Calculated properties

compound; space group; case; functional; result
GeC5; P3m1; +1.2% biaxial strain in the (0001) plane; DFT-PBEsol; V/N 7.8 Å³ per atom
BaSrHf2O6; P4/mmm, tetragonal; -2% axial strain in the [010] direction; DFT-PBE; "length of lattice vector a 4.143 Å; unit cell dimension c 8.366 Å; theoretical density 7.841 g/cm^3; ⟨dNN⟩ 2.237 Å; d_min(Hf–first shell) 2.061 Å; distance from hafnium to the furthest atom in its first coordination sphere 2.122 Å"